Calculations on the recoil ejection of F from the surface of Cl-terminated Si(111) (initially one Cl per surface Si) with 7.8 Cl atoms per nm² replaced by F (primary knock-on atom F in the topmost position, 1 F–Si bond to the slab, directed along the normal toward vacuum, 1.15 nm² cell, 0 K) with r2SCAN (remark: Bader's method divides the host's own bonds unreliably) yield an average QTAIM charge of the Si atoms directly bonded to it before the impulse of 0.78 e.